| crystal | system | theory | remark | result |
|---|---|---|---|---|
| parallel bilayer of MgCl2 on GaS with its upper layer shifted 5/6 of the cell's long diagonal from AbbA AbC stacking | bottom-up site labels, anion sites upper case, layers lattice-matched by strain, AbbA BcA located at 1/3 | r²SCAN+rVV10 | not checked against measurements | energy relative to AbbA BcA stacking 32.25 meV per unit cell; interlayer spacing between the facing atomic planes 3.512 Å; electrostatic potential step (vacuum above minus below) 53.9 mV |
| parallel heterobilayer of MgBr2 on GaSe with AbbA CaB stacking | stacking sequence read from the bottom up, capital letters denote anions, lattice-matched by strain | rev-vdW-DF2 | not checked against measurements; sensitive to the choice of valence shells | energy relative to AbbA BcA stacking 0.47 meV per unit cell; interlayer spacing between the facing atomic planes 3.275 Å |